Y4Pt4O13 (Imm2) was studied in DFT-r2SCAN, where its G-modulus equals 90 GPa and its tensile modulus equals 233 GPa.